DFT results

crystal	space group	theory	mean electron mass [electron masses]
Ca<sub>2</sub>GeTe<sub>2</sub>F<sub>2</sub>	P-4m2	r2SCAN	1.63